| Crystal | Space group | Case | experiment | Theory | Vacuum work function [eV] |
|---|---|---|---|---|---|
| hexagonal Ti | P6/mmm | (10-11) facet, 6.8 Å film | Ti (hcp, P63/mmc): work function = 4.33 eV | SG4 | 4.0 |
| SrIrBN | P4/nmm | (100) surface, 16.9 Å film | - | rMS-RPBEl | 3.4 |